PdSe2 in C2/m by PBEsol+DMFT => maximum dynamically screened moment of a d shell in the paramagnetic state 0.042 Bohr magnetons, largest instantaneous d-shell moment m_inst 0.946 Bohr magnetons, ratio of the quasiparticle effective mass to the band mass 1.034
AgNiRhCl6 in P-31m, #162 by PBEsol+DMFT => maximum dynamically screened moment of a d shell in the paramagnetic state 1.872 Bohr magnetons, largest instantaneous d-shell moment m_inst 1.907 Bohr magnetons
B2 CoFe in Pm-3m, #221, +1.6% uniaxial strain along [001] by PBEsol+DMFT => maximum dynamically screened moment of a d shell in the paramagnetic state 2.287 Bohr magnetons, largest instantaneous d-shell moment m_inst 2.601 Bohr magnetons
VAu2 in Cmcm, #63 by PBEsol+DMFT => maximum dynamically screened moment of a d shell in the paramagnetic state 2.377 Bohr magnetons, largest instantaneous d-shell moment m_inst 2.825 Bohr magnetons
NiIn4Ag in P4/mmm, +0.5% biaxial strain in the (001) plane by PBEsol+DMFT => maximum dynamically screened moment of a d shell in the paramagnetic state 0.046 Bohr magnetons, largest instantaneous d-shell moment m_inst 0.925 Bohr magnetons, ratio of the quasiparticle effective mass to the band mass 1.101
LiLa2RuO6 in C2/m, #12, -2.4% biaxial strain in the (001) plane by PBEsol+DMFT => maximum dynamically screened moment of a d shell in the paramagnetic state 2.273 Bohr magnetons, largest instantaneous d-shell moment m_inst 2.602 Bohr magnetons
Mo2VReTe8 in Imm2, #44, -1% biaxial strain in the (010) plane by PBEsol+DMFT => maximum dynamically screened moment of a d shell in the paramagnetic state 0.019 Bohr magnetons, largest instantaneous d-shell moment m_inst 1.909 Bohr magnetons
C14 Laves phase TiCr2, -2% biaxial strain in the (0001) plane by PBEsol+DMFT => maximum dynamically screened moment of a d shell in the paramagnetic state 0.158 Bohr magnetons, largest instantaneous d-shell moment m_inst 2.005 Bohr magnetons, ratio of the quasiparticle effective mass to the band mass 1.230
Ni3CuO in Pm-3m by PBEsol+DMFT => maximum dynamically screened moment of a d shell in the paramagnetic state 0.231 Bohr magnetons, largest instantaneous d-shell moment m_inst 1.014 Bohr magnetons, ratio of the quasiparticle effective mass to the band mass 1.863
VSb3Te8 in R-3m by PBEsol+DMFT => maximum dynamically screened moment of a d shell in the paramagnetic state 1.741 Bohr magnetons, largest instantaneous d-shell moment m_inst 2.427 Bohr magnetons
Pd5AuIn4 in P4/mmm, +1% biaxial strain in the (100) plane by PBEsol+DMFT => maximum dynamically screened moment of a d shell in the paramagnetic state 0.012 Bohr magnetons, largest instantaneous d-shell moment m_inst 0.632 Bohr magnetons, ratio of the quasiparticle effective mass to the band mass 1.005
Co4PtPd4 in I4/mmm, #139, on the lattice of Co4PtNi4 by PBEsol+DMFT => maximum dynamically screened moment of a d shell in the paramagnetic state 0.966 Bohr magnetons, largest instantaneous d-shell moment m_inst 1.650 Bohr magnetons, ratio of the quasiparticle effective mass to the band mass 2.209